First-principles data

- SnGeSe4 (P2/m, no. 10), two-dimensional (2D) nanosheet, 1L: vdW-DF-cx IP 5.95 eV
- Al2AsSb (R3m, no. 160), (11-20) surface, thickness t = 10.6 Å: DFT (PBEsol) IP 4.89 eV
- SnGe (R-3m), (0001) surface, 14.1 Å film, hydrogen-capped: RPBE IP 4.38 eV
- quartz (silicon(IV) oxide) (P3221, no. 154), (0001) surface, thickness t = 5.4 Å: HSE06@PBE IP 9.63 eV; vs observed: SiO2 (amorphous): ionisation energy 9.4 eV